Computed values

Compound & Case & Functional & Remark & Result \\
\hline
amorphous Ga2O3 & O atom (bonded to 3 Ga at 1.87 to 1.90 Å), defect-free, quenched sample 7 & r2SCAN with semicore states & such values missed their lab check; a learned potential made the glass & C_Q(¹⁷O) 6.52 MHz \\
gaseous Ni(O2CH)2 & name: bis(formato)nickel & binary-encounter-Bethe (BEB) theory on G0W0 levels//ωB97X-D3(BJ) & not checked against measurements; a ground state's spin is unsure & electron-impact ionization rate constant (Maxwellian EEDF, T_e = 2 eV) 1.3e-16 m³/s; electron-impact ionization rate constant (Maxwellian EEDF, T_e = 3 eV) 1.4e-15 m³/s; electron-impact ionization rate constant (Maxwellian EEDF, T_e = 5 eV) 1.1e-14 m³/s; electron-impact ionization rate constant (Maxwellian EEDF, T_e = 10 eV) 6.8e-14 m³/s \\
baddeleyite-type HfO2 & Y on the Hf site next to In on the Hf site, charge -1, spin 1/2, about C1 symmetry, nucleus: Hf with 7 O at 2.03 to 2.24 Å, 2.13 Å from the atom with the most spin & DD-PBE0 on HSE06 geometries & this charge is never the stable one; the isotropic part lacks core polarization & A_iso(¹⁷⁷Hf) -16.3 MHz; ¹⁷⁷Hf anisotropic hyperfine parameter b (A∥ = a + 2b) 0.24 MHz \\
HCOO on CH2CHCH2/Rh(211) at a precoverage of 2.8 CH2CHCH2/nm² & in-plane cell area 1.07 nm² & optB88-vdW//rev-vdW-DF2 & the same calculation in rev-vdW-DF2 missed its lab check on clean surfaces & formation energy w.r.t. H2O(g) + CH4(g) + H2(g) 0.83 eV; E_ads − E_ads(clean surface), positive if weaker 0.27 eV \\